{"compound": "Ir2Sn", "space_group": "Pnma", "method": "N12", "density of states within about 0.4 eV of the Fermi level [states/eV per atom]": 0.573}
{"compound": "monoclinic CsKLaBiS4", "space_group": "P2/m", "system": "fixed CsKLaBiSe4 cell", "method": "HSE", "mean distance to the nearest neighbour [Å]": 3.097, "mean distance from the S site to its 3 nearest neighbours [Å]": 2.948}
{"compound": "orthorhombic Co5Si6", "space_group": "Immm", "method": "GGA-PBEsol", "lowest optical phonon at the zone centre (negative if imaginary) [cm⁻¹]": 129.3}
{"compound": "tetragonal BaSr2AlO4F", "space_group": "I4/mcm", "system": "-2.4% (110) biaxial strain", "method": "PBEsol+D3(BJ)", "electron effective mass [m_e]": 1.18}
{"compound": "orthorhombic PbCdSe2", "space_group": "Pmc21", "method": "MACE-MPA-0 (machine-learned potential)", "remark": "without LO-TO splitting", "highest zone-center phonon [cm-1]": 167}
{"compound": "tetragonal MgCuZn2O4", "space_group": "I-42m", "system": "pressure: 4 GPa", "method": "GGA-PBEsol", "density of states within about 0.2 eV of the Fermi level [states/eV per atom]": 0.622, "spin polarisation near the Fermi level [%]": -94.74, "largest spin moment on one atom [μB]": 0.559}
{"compound": "tetragonal BaCu2O2", "space_group": "I41/amd", "system": "-1% [100] uniaxial strain", "method": "r²SCAN", "electron effective mass [m_e]": 0.37}
{"compound": "tetragonal Hf4Fe3Zn", "space_group": "P4/mmm", "method": "DFT-LDA", "remark": "doubtful: it includes the strain energy of another functional's geometry", "formation energy [eV/atom]": -0.37}
{"compound": "orthorhombic SrPd2AsP3", "space_group": "Imm2", "system": "+0.8% (010) biaxial strain", "method": "mBEEF", "volume [Å³/atom]": 20.2}
{"compound": "Cd2ZnGe2O7", "space_group": "P-421m", "method": "GGA-PBEsol", "remark": "doubtful", "hole mass (harmonic mean over directions) [m_e]": 3.426}
{"compound": "tetragonal ordered RhIn0.2Al0.8", "space_group": "P4/mmm", "method": "r²SCAN+rVV10", "density of states within about 0.2 eV of the Fermi level [states/eV per atom]": 0.263}
{"compound": "orthorhombic CsMg3CdBi3", "space_group": "Pmm2", "method": "GGA-PBEsol", "volume [Å³/atom]": 32.8}
{"compound": "tetragonal Nb8Ag", "space_group": "I4/mmm", "method": "GFN1-xTB (tight binding)", "lowest optical phonon at the zone centre (negative if imaginary) [cm⁻¹]": 60.46}
{"compound": "4H-carborundum", "method": "r²SCANh", "calculated band gap [eV]": 3.21, "measured": "band gap = 3.1 eV (4H, 298 K)"}
{"compound": "monoclinic ordered RuNi3Si1.5Ge0.5", "space_group": "Pm", "system": "+1% (100) biaxial strain", "method": "r²SCAN", "density of states within about 0.4 eV of the Fermi level [states/eV per atom]": 0.591, "energy relative to the unstrained cell [meV/atom]": 2.134, "mean in-plane stress, positive in tension [GPa]": 2.807}
{"compound": "Sc4Pd3Zn", "space_group": "P4/mmm", "method": "GGA-PBEsol", "calculated band gap [eV]": 0.00}
{"compound": "cubic C12O12Ru4S4", "space_group": "I-43m", "method": "DD-r²SCANH", "calculated band gap [eV]": 4.67}
{"compound": "hexagonal Zr6AlSi", "space_group": "P-6m2", "method": "optB88-vdW", "density of states within about 0.2 eV of the Fermi level [states/eV per atom]": 0.668}
{"compound": "orthorhombic SrLaVO4", "space_group": "Cmmm", "method": "GGA-PBEsol", "magnetic moment [μB/atom]": 0.26}
{"compound": "rhombohedral AgSmSe2", "space_group": "R-3m", "method": "mBEEF", "density of states within about 0.2 eV of the Fermi level [states/eV per atom]": 0.663, "mean Fermi velocity [10⁵ m/s]": 2.152, "spin polarisation near the Fermi level [%]": 91.34, "largest spin moment on one atom [μB]": 5.310}
{"compound": "orthorhombic CaLa3Se4", "space_group": "Cmmm", "method": "GGA-PBEsol", "bulk modulus [GPa]": 70}
{"compound": "C6H8N3O5Re", "space_group": "P-1", "method": "HSE06+D3(BJ)", "calculated smallest direct gap [eV]": 4.464, "shear modulus (Hill average) [GPa]": 6.14, "Young's modulus (Hill average) [GPa]": 15.73, "Poisson's ratio (Hill average)": 0.281}
{"compound": "β-Y2NCl3", "space_group": "C2/m", "system": "+2.4% uniaxial strain along [010], other dimensions held", "method": "r²SCAN", "calculated band gap [eV]": 2.39}
{"compound": "tetragonal ZrSnSe2S2", "space_group": "P-4", "method": "r²SCAN", "electron effective mass [m_e]": 0.65}
{"compound": "orthorhombic TaNiSi2", "space_group": "Cmcm", "method": "MS-B86bl", "remark": "doubtful: it relaxed to a cell whose proportions differ from the given one's by over 8%", "formation energy [eV/atom]": -0.26}
{"compound": "PdNi2Ge4", "space_group": "R-3m", "method": "PET-OMat-S (machine-learned potential)", "elastic constant C44 [GPa]": 60.81, "Poisson's ratio (Hill average)": 0.327, "longitudinal speed of sound in a polycrystal [km/s]": 4.883, "transverse speed of sound in a polycrystal [km/s]": 2.475, "elastic Debye temperature [K]": 330.3}
{"compound": "orthorhombic CoNiCu3", "space_group": "Imm2", "system": "pressure: 5 GPa", "method": "OFR2", "magnetic moment [μB/atom]": 0.40}
{"compound": "BaAg2GeS3Se", "space_group": "P21", "system": "-1% biaxial strain in the (100) plane", "method": "HSE12", "calculated band gap [eV]": 1.92}
{"compound": "trigonal SrScIr2Ga2", "space_group": "P-3m1", "method": "HSE", "volume [Å³/atom]": 20.4}
{"compound": "monoclinic Mn2Pd3Ag4Au2", "space_group": "C2/m", "system": "NSP calculation", "method": "r²SCAN+rVV10", "density of states within about 0.4 eV of the Fermi level [states/eV per atom]": 1.342}
{"compound": "hexagonal Ta2GaSi", "space_group": "P63/mmc", "method": "PET-OMat-S (machine-learned potential)", "volume [Å³/atom]": 17.7}
{"compound": "trigonal ordered Zr0.5Ti1.5BiP", "space_group": "P3m1", "method": "HSE12s", "density of states within about 0.2 eV of the Fermi level [states/eV per atom]": 0.277}